Calculated properties

- Ga2Al4AsSb5 (C2), Te_Sb (site 2 of 5), 1-in-15 replacement: SOGGA (remark: doubtful: it includes the strain energy of another functional's geometry) ΔE_sub 0.08 eV
- HgCd2SSe2 (P1): GGA-PBEsol (remark: doubtful: it relaxed to a cell whose proportions differ from the given one's by over 8%) V/N 27.1 Å^3/atom
- Zn3In2Ge3N8 (Cmm2), v_Zn[0] (2-fold site), 32-atom supercell, referenced to the pure elements: r²SCAN (remark: doubtful: the cell, or its vacuum, may be too small for this result) formation energy E_f 2.84 eV
- FePt2Ni (P4/mmm): PBEsol+DMFT largest lasting magnetic moment of any d shell in the paramagnetic regime 2.760 Bohr magnetons, instantaneous d-shell moment (maximum over sites) 2.938 Bohr magnetons
- CdZn7S8 (Pm), Hg_Zn (site 4 of 7), 1-in-14 replacement: r²SCAN lattice parameter along the a axis 6.720 angstrom, lattice parameter b 3.865 angstrom, c-axis lattice parameter 12.71 angstrom, average of the 4 shortest interatomic distances from the doping site 2.519 angstrom, lattice volume change on a per-atom basis 1.825 %
- MnCl2Br2 (P-1), v_Mn[0], 30 atoms per supercell: PBEsol+DMFT largest lasting magnetic moment of any d shell in the paramagnetic regime 3.283 Bohr magnetons, instantaneous d-shell moment (maximum over sites) 3.490 Bohr magnetons
- CoPd3Ni4 (C2/m): r²SCAN lattice parameter along the a axis 5.298 angstrom, lattice parameter b 5.301 angstrom, c-axis lattice parameter 7.539 angstrom
- V2GaC (P63/mmc), Au_V, 1-in-16 replacement: PET-OMAD-S (machine-learned potential) ΔE_sub 3.47 eV
- SrMgLaIn (P4mm), (110) surface, 8.4 Å film: r²SCAN workfunction 3.10 eV
- Cs2Se, (010) film, approximately 10 Å thick, with Tl on the outermost Cs sites: HSEsol E_vac − E_VBM 4.70 eV
- RuIrO4 (I41md), (100) surface, 9.5 Å film: r²SCAN nearest-neighbor distance averaged over all atoms 1.930 angstrom, distance between the top and bottom atomic planes of the slab 8.722 angstrom, closest atom–atom distance 1.861 angstrom
- Cu2Ti3CrS8 (R-3m), Cr_Ti[0], 28-atom supercell, referenced to the pure elements: GGA-PBEsol (remark: not the ground state) formation energy E_f 1.96 eV
- Sc10Sb5As3Se2 (Pm): HISS computed band-gap energy 0.00 eV
- BaSrZnAl (R3m): r²SCAN+SOC density of electronic states g(E) within roughly 0.2 eV on either side of the Fermi level 1.033 states/eV per atom, ⟨vF⟩ 2.501 10⁵ m/s
- SnGe3C6 (R3m): LDA (remark: doubtful: it includes the strain energy of another functional's geometry) formation enthalpy 1.03 eV atom⁻¹
- Ti2Pd, (101) film, approximately 12 Å thick, with Mg on the outermost Ti sites: r²SCAN density of electronic states g(E) within roughly 0.2 eV on either side of the Fermi level 0.793 states/eV per atom